Calculated properties

DFT (PBEsol) run on Cu3CoN (space group No. 160), with the lattice vectors of Ni3CoN finished: DOS within ~0.2 eV of EF = 0.731 states/eV per atom, DOS spin polarization near EF = -6.96 %, max. atomic spin moment ms = 0.288 μB
DFT (PBE) run on TaMnGa2 (space group No. 65) finished: DOS within ~0.2 eV of EF = 0.553 states/eV per atom, DOS spin polarization near EF = 8.47 %, max. atomic spin moment ms = 2.584 μB
DFT (r2SCAN) run on TiVSiGe (space group No. 25), (001) plane strained biaxially by +3.6% (remark: doubtful: it relaxed to a cell whose proportions differ from the given one's by over 8%) finished: DOS within ~0.2 eV of EF = 0.662 states/eV per atom, strain-induced change in total energy = 30.95 meV atom⁻¹, average in-plane normal stress (+ tensile, − compressive) = 8.229 GPa
optB88-vdW run on WMoO5 (space group I4mm) finished: DOS within ~0.2 eV of EF = 0.420 states/eV per atom